Compound & Space group & Case & Theory & Remark & net spin moment [μ_B/atom] & lab value \\
\hline
VInF$_3$ & Pm$\bar{3}$m & (111) plane strained biaxially by -3%, remaining dimensions unchanged & DFT (r2SCAN) & - & 0.00 & - \\
TiNbO$_4$ & I$\bar{4}$m2 & +2% strain applied along the [001] axis & DFT (r2SCAN) & - & 0.11 & - \\
MnRh & Pm-3m & +0.8% biaxial strain in the (110) plane & r2SCAN+rVV10 & - & 2.07 & - \\
FeCo$_2$AlC & P4/mmm & - & DFT-LDA & - & 0.14 & - \\
CoPd$_5$ & P$\bar{6}$2m & - & DFT (r2SCAN) & doubtful: the run may have ended in a false, metastable or unconverged electronic or spin state & 0.65 & - \\
Rb$_2$VI$_3$F & Immm & keeping the K$_2$VI$_3$F lattice & hybrid DFT (HSE06) & - & 0.43 & - \\
ilmenite-type MnNiO3 & R-3 & - & DFT-LDA & - & 0.20 & saturation moment per atom = 0.14 μB (ilmenite, approximate, per formula unit) \\
LaCoZnGa$_2$ & I$\bar{4}$m2 & - & LAK & - & 0.34 & - \\
NbCoNiAl & F$\bar{4}$3m & pressure: 1.5 GPa & optB86b-vdW & - & 0.19 & - \\
Fe$_4$Pd$_5$ & I4/mmm & - & DFT (r2SCAN) & - & 1.61 & - \\
MnRhPtAl & F-43m & on the lattice of MnCoPtAl & MS0 & - & 1.22 & - \\
VF$_2$Cl$_2$ & P2/c & pressure: 3 GPa & rVV10 & - & 0.20 & - \\
Mn$_2$Co$_4$In$_3$Ga$_3$ & I4/mmm & - & DFT (PBEsol) & - & 0.42 & - \\
ZrMo$_3$S$_5$Te$_3$ & P3m1 & - & rMGGAC & - & 0.07 & - \\
AgMnInTe$_3$ & P1 & under biaxial strain of +1.5% in the (100) plane & r2SCAN+rVV10 & - & 0.00 & - \\
Sc$_3$CoIn$_2$ & P4/mmm & under biaxial strain of -2.4% in the (110) plane & BEEF-vdW & - & 0.08 & - \\